Calculated properties

| crystal | system | functional | remark | result |
|---|---|---|---|---|
| vacuum-separated ZrO2 (101) slab containing 5 cation planes and constructed from the tetragonal structure (space group P42/nmc) | 4 adsorbed H2O per face per 45 Å² surface unit cell, indices based on a 3.6 × 3.6 × 5.2 Å unit cell | LDA on r²SCAN+rVV10 geometries | the same calculation in r2SCAN+rVV10 missed its lab check | surface energy per unit area (mean of both faces, relative to the crystal and free H2O at 0 K) -0.7 J m-2; ΔE_ads per H2O vs. the bare slab (exothermic if negative) -1.463 eV |
| vacuum-separated HfO2 (110) slab containing 7 cation planes and constructed from the tetragonal structure (space group P42/nmc) | indices defined for lattice constants 3.6, 3.6, 5.2 Å, nothing adsorbed, not allowed to lower its symmetry | r²SCAN on r²SCAN+rVV10 geometries | not checked against measurements; keeps its phase only while its symmetry is held | surface energy per unit area (mean of both faces) 1.9 J m-2; E − E(bulk monoclinic P21/c) 595.8 meV per cation; absolute electrostatic potential energy difference between the vacuum regions on either side of the slab 0.00 eV |